{"formula": "Cs2TlCrF6", "sg": "Fm-3m", "xc": "HSE", "incompressibility [GPa]": 35}